Computed values

α-cristobalite SiO₂(101) surface with 4.9 single silanol groups per nm², band of the Zr-N stretch of N bonded to two C and Zr (mixed with the skeletal bend at N bonded to two C and Zr; the lower in wavenumber of 2 such; one mode per cell) at the reacting site after the step O-SiMe3* + ZrCp(NMe2)3 → O-Zr(C5H5)(NMe2)2* + SiMe3(NMe2) (earlier: SiMe3(NMe2) binds at O-H and loses NMe2 as HNMe2), cell area 1.6 nm²; r²SCAN+rVV10 (remark: the product may have lower forms); mean length of the stretching bonds 2.129 Å; Cartesian force constant between the bond's two atoms (along the bond) 10.9 eV/Å²; share of the named motion in the band 39 %